{"formula": "4H-SiC (P63mc) with Tl on 1.56% of the Si sites (7.6×10²⁰ cm⁻³)", "case": "periodic array of neutral dopants, site beside 4 C (hexagonal), at the undoped r2SCAN lattice, site symmetry 3m", "xc": "DFT (r2SCAN)", "remark": "not checked against measurements; another form is close in energy, and other methods may prefer it", "avg. NN bond length at the Tl atom [angstrom]": 2.168, "minimum nearest-neighbor bond length d_min of Tl [angstrom]": 2.149, "maximum nearest-neighbour distance of Tl [angstrom]": 2.175, "off-centre displacement of thallium [angstrom]": 0.02, "magnetic moment per impurity atom [μ_B]": 0.84, "average bond length of the replaced host atom before doping [angstrom]": 1.888}